DFT results

According to MACE-MPA-0 (machine-learned potential), CaSr2 (No. 139) has an enthalpy of formation of 0.01 eV/atom.

At the RPA@r2SCAN level, Ti2ZrMg3N6 (No. 12) shows an enthalpy of formation of -1.44 eV/atom.

According to DFT-r2SCAN, Zn6Se5S (No. 157) has an enthalpy of formation of -0.86 eV/atom.

At the DFT-PBEsol level, Pd2LaBaP2 (No. 164) shows an enthalpy of formation of -1.19 eV/atom.

According to SevenNet-0 (machine-learned potential), TlLa7 (No. 225) has an enthalpy of formation of -0.10 eV/atom.

According to DFT-HSE06, Pt2MnMg (No. 47) has an enthalpy of formation of -0.90 eV/atom.

According to MACE-MPA-0+D3(BJ) (machine-learned potential), Ba2GaO3Br (P4/nmm) has an enthalpy of formation of -2.55 eV/atom.

At the DFT-PBEsol level, InVHfC (No. 164) shows an enthalpy of formation of -0.56 eV/atom.

At the DFT-r2SCAN level, SnGeO4 (P21212) shows an enthalpy of formation of -1.77 eV/atom.

At the DFT-HSE06 level, HgCd3S2Se2 (No. 25) shows an enthalpy of formation of -0.65 eV/atom.

At the DFT-PBEsol level, TiSc2B6 (No. 191) shows an enthalpy of formation of -0.95 eV/atom.

At the TPSS level, CaAg2In (Fm-3m) shows an enthalpy of formation of -0.28 eV/atom.

According to r2SCAN+SOC, Zn10PtPd (No. 12) has an enthalpy of formation of -0.24 eV/atom.

At the DFT-r2SCAN level, PtPdTe2 (No. 47) shows an enthalpy of formation of -0.31 eV/atom.

At the DFT-PBEsol level, SnRu2Cr (No. 166) shows an enthalpy of formation of -0.04 eV/atom.

At the AM05 level, Mo2HfSi6 (No. 21) shows an enthalpy of formation of -0.61 eV/atom.